Computed values

Formula; Space group; Case; measured; Functional; Remark; Result
Ti4WCo5; P4/mmm; -; -; HSE; -; "density of states within about 0.2 eV of the Fermi level 0.370 states/eV per atom; largest spin moment on one atom 1.750 μB"
InB3Sb2As2; Cm; -; -; r²SCAN; -; mean distance from the In site to its 4 nearest neighbours 2.686 Å
Ag1 H6 Ir1 K1 Na1; F-43m, No. 216; -; -; GW (G₀W₀@HSE06); -; computed band gap 4.9 eV
Cs2 Mg1 Na2 O4 Zn1; C2, No. 5; -; -; DFT-LDA; doubtful; hole mass (harmonic mean over directions) 1.907 m_e
Ca2PdNiZn; Imm2; at 20 GPa; -; r²SCAN; -; lowest optical phonon at the zone centre (negative if imaginary) 113.9 cm⁻¹
Hg2Zn3S2Se3; R3m; on the lattice of Cd2Zn3S2Se3; -; r²SCAN50; -; computed smallest direct gap 3.318 eV
Al4 As3 Ga1 P2; I-4m2, No. 119; +1.5% uniaxial strain along [110]; -; HISS; -; computed band gap 2.4 eV
Ca1 F6 Lu1 Na1; P3, No. 143; -; -; GGA-PBEsol; -; volume 12 Å³/atom
Ca1 Mg5 P4; P-3m1, No. 164; -; -; GGA-PBEsol; -; mean electron effective mass 0.41 m_e
AcAgOSe; P4/nmm; +1% biaxial strain in the (110) plane; -; GGA-PBEsol; doubtful; "mean electronic relative permittivity 7.509; long-wavelength refractive index (mean over directions) 2.740"
Cd7 Sn3; C2/m, No. 12; -; -; r²SCAN; -; bulk modulus 53 GPa
S1 Se1 Te2 Zn4; R3m, No. 160; -; -; MACE-MPA-0 (machine-learned potential); -; formation energy -0.6 eV/atom
Ga1 In1 Pd2; P4/mmm, No. 123; -; -; SevenNet-l3i5 (machine-learned potential); -; volume 17 Å³/atom
B1 yttrium(III) nitride; -; +3% uniaxial strain along [001]; unstrained YN (Fm-3m): band gap 1.5 eV; QSGW; -; computed band gap 1.4 eV
As4S3O; P1; +3% biaxial strain in the (001) plane, other dimensions held; -; PET-OMAD-S+D3(BJ) (machine-learned potential); without LO-TO splitting; highest zone-center phonon frequency 490 cm-1
Al3 In1 N6 Sc2; P-3m1, No. 164; +1.6% biaxial strain in the (0001) plane; -; PET-OMAD-S (machine-learned potential); -; "energy relative to the unstrained cell 8.413 meV/atom; mean in-plane stress, positive in tension 8.243 GPa"
TiAl2Si; I4/mmm; -; -; GGA-PBEsol; -; bulk modulus 123 GPa
F6 Hf1 Zn1; Fm-3m, No. 225; -; -; PET-MAD-S 1.6 (machine-learned potential); -; bulk modulus 87 GPa
Ga2AlAs2P; Cm; -; -; HSE; doubtful: it includes the strain energy of another functional's geometry; energy of mixing from Ga2AlP3 and Ga2AlAs3 in the Cmc21 structure 6.508 meV/atom
CdCN2; R-3m; +1.2% shear strain between [11-20] and [1-100]; -; DFT-LDA; -; "energy relative to the unstrained cell 0.178 meV/atom; shear stress 0.381 GPa"
In1 Pd4 Sn1 Zn2; P4/mmm, No. 123; -; -; WC; -; density of states within about 0.2 eV of the Fermi level 0.361 states/eV per atom
beta-TaNO; -; -2% biaxial strain in the (001) plane; -; PET-MAD-S 1.6 (machine-learned potential); -; "energy relative to the unstrained cell 16.04 meV/atom; mean in-plane stress, positive in tension -12.25 GPa"
Hf2 Se1 Te5 Zr1; P3m1, No. 156; at 2 GPa; -; rVV10; without LO-TO splitting; highest zone-center phonon frequency 221 cm-1
Cu2 Pt1 Ti1; P4mm, No. 99; -; -; MACE-MPA-0 (machine-learned potential); without LO-TO splitting; highest zone-center phonon frequency 238 cm-1
Ag1 Sr1 Zn1; P-6m2, No. 187; on the lattice of SrAuAg; -; HSE; -; density of states within about 0.2 eV of the Fermi level 0.545 states/eV per atom
BaScLiSSe2; Cmcm; +2% biaxial strain in the (100) plane, other dimensions held; -; PET-MAD-S 1.6 (machine-learned potential); -; "energy relative to the unstrained cell 6.899 meV/atom; mean in-plane stress, positive in tension 2.251 GPa"
Pt3Ni2Ag; P4/mmm; -; -; DFT-LDA; doubtful; formation energy 0.0 eV/atom
Mg1 S2 Zn1; P3m1, No. 156; +2% uniaxial strain along [1-100]; -; MS1; -; computed band gap 2.9 eV
Cd4MgS4Se; R3m; +2.4% biaxial strain in the (11-20) plane, other dimensions held; -; r²SCAN; -; "energy relative to the unstrained cell 11.54 meV/atom; mean in-plane stress, positive in tension 2.874 GPa"
Al1 As1 H1 Rb1; P3m1, No. 156; -; -; PET-OMat-S (machine-learned potential); -; "shear modulus (Hill average) 20.01 GPa; Young's modulus (Hill average) 49.61 GPa; elastic constant C11 77.16 GPa; elastic constant C12 21.56 GPa; elastic constant C13 16.00 GPa; elastic constant C33 40.21 GPa"
C3 Ti2 V2; I4/mmm, No. 139; -; -; MS-B86bl; doubtful: it includes the strain energy of another functional's geometry; formation energy -0.6 eV/atom
Ga1 Ni4 Sc1; Cmmm, No. 65; -; -; r²SCAN; -; "lattice constant a 4.798 Å; lattice constant b 8.174 Å; lattice constant c 3.979 Å; density 7.439 g/cm³; mean distance to the nearest neighbour 2.436 Å"